Computed values

[r2SCAN+rVV10] hydroxylated (0001) surface of wurtzite ZnO with 5.6 bridging OH groups per nm², reaction Hf(NEtMe)4 → Hf(NEtMe)3* + NEtMe* (with further changes of bonds; Hf(NEtMe)4 = tetrakis(ethylmethylamido)hafnium), surface cell area 1.08 nm² (remark: crowded by its periodic images; the polar slab has an unscreened field): Bader charge of the reacting Zn atom at the transition state = 1.24 e, Bader charge of the reacting O atom at the transition state = -1.31 e, Bader charge of the reacting Hf atom at the transition state = 2.57 e, Bader charge of the reacting N atom at the transition state = -1.17 e